First-principles data

hexagonal pentatitanium trisilicide (Ti₅Si₃) (#193), Ga dissolved, chemical potentials bounded by the elemental phases or spontaneous vacancy formation, competing compounds not considered by RPBE on r²SCAN geometries (remark: the same calculation in r2SCAN missed its lab check; this route is in doubt) => equilibrium activation energy of diffusion by Ti vacancies, from its most stable site (Ti-rich) 7.50 eV, equilibrium activation energy of diffusion by Ti vacancies, from its most stable site (Si-rich) 3.48 eV
TiC (Fm-3m), dissolved Os, rich limits set by the pure elements or spontaneous vacancies, ignoring other compounds by DFT (r2SCAN) (remark: this method missed its lab check; this route is in doubt) => equilibrium activation energy of diffusion by Ti vacancies, from its most stable site (Ti-rich) 10.80 eV, equilibrium activation energy of diffusion by C vacancies, from its most stable site (Ti-rich) 5.49 eV, equilibrium activation energy of diffusion by Ti vacancies, from its most stable site (C-rich) 10.00 eV, equilibrium activation energy of diffusion by C vacancies, from its most stable site (C-rich) 7.89 eV
tetragonal dititanium nitride (Ti₂N) (#136), Sb dissolved, chemical potentials bounded by the elemental phases or spontaneous vacancy formation, competing compounds not considered by RPBE on r²SCAN geometries (remark: the same calculation in r2SCAN missed its lab check; may not be converged with the cell's size; this route is in doubt) => equilibrium activation energy of diffusion by Ti vacancies, from its most stable site (Ti-rich) 3.85 eV, equilibrium activation energy of diffusion by Ti vacancies, from its most stable site (N-rich) 2.08 eV
cubic RuTi (#221), Au dissolved, chemical potentials bounded by the elemental phases or spontaneous vacancy formation, competing compounds not considered by RPBE on r²SCAN geometries (remark: the same calculation in r2SCAN missed its lab check; may not be converged with the cell's size; this route is in doubt) => equilibrium activation energy of diffusion by Ti vacancies, from its most stable site (Ru-rich) 4.57 eV, equilibrium activation energy of diffusion by Ti vacancies, from its most stable site (Ti-rich) 8.14 eV